Computed values

scheelite SrWO4 (space group I41/a), at 4 GPa
functional: HSE06 hybrid DFT
computed minimum vertical band gap: 5.846 eV